Within DFT-r2SCAN, an In atom (bonded to 6 O; 3.16 Å from the defect) at an O vacancy holding two H (charge 0; as two H on metals; the missing O was bonded to 3 In; nearest metals In at 2.0 Å, In at 2.2 Å, In at 2.5 Å, Zn at 2.6 Å and In at 3.6 Å) in amorphous In-Ga-Zn oxide (In:Ga:Zn = 3:1:1) (remark: such values missed their lab check, which had only other elements; a learned potential made the glass) is found to have a ¹¹⁵In quadrupolar coupling constant C_Q of 70 MHz and a η_Q of 0.40. Within DFT-r2SCAN, an In atom (bonded to 6 O; 3.93 Å from the defect) at an O vacancy (charge 0; the missing O was bonded to 2 In and 2 Zn; nearest metals Zn at 1.7 Å, In at 1.9 Å, In at 2.1 Å, Zn at 2.6 Å and Zn at 3.2 Å) in non-crystalline InGaZnO4 formed by cooling at 270 kelvin per picosecond (remark: such values missed their lab check, which had only other elements; a learned potential made the glass) is found to have a ¹¹⁵In quadrupolar coupling constant C_Q of -161 MHz and a η_Q of 0.67.